Computed values

orthorhombic Cl3FRb2V (Immm) was studied in r2SCAN+D3(BJ) (remark: not the ground state), where its formation enthalpy equals -2.33 eV/atom.